Computed values

Formula	Symmetry	Case	Functional	Result
Ca₂PdSn₃	Cm	-	MACE-MPA-0 (machine-learned potential)	volume 25.9 Å3/atom
InGa₂Al₃P₆	P3m1	-	hybrid DFT (HSE06)	formation enthalpy -0.56 eV/atom
HfPtPdCu	I-4m2	+2.4% biaxial strain in the (001) plane	hybrid DFT (HSE06)	min. optical phonon freq. at Γ (imag. as negative) 119.0 1/cm
Ca₆ZrSe₈	Fm3̄m	+2.4% (111) biaxial strain	DFT (r2SCAN)	min. optical phonon freq. at Γ (imag. as negative) 76.30 1/cm; mean clamped-ion dielectric constant 5.269; directionally averaged long-wavelength refractive index 2.295
Ga₃NPSb	P3m1	-	DFT (PBEsol)	stiffness matrix element C33 155.1 GPa; stiffness matrix element C44 30.01 GPa; νH 0.314; isotropic aggregate VP 4.722 km/s; S-wave velocity of the polycrystalline material 2.459 km/s; Debye temperature (elastic) 304.2 K
ordered InP₀.₈Sb₀.₂	R3m	-	HISS	calculated band gap 0.23 eV
TiRuGe	P-62m	-	SOGGA	average DOS within approximately ±0.2 eV of the Fermi level 0.640 states/eV per atom
ScSb₂S₄Br	C2/m	-	DFT (PBEsol)	volume 23.0 Å3/atom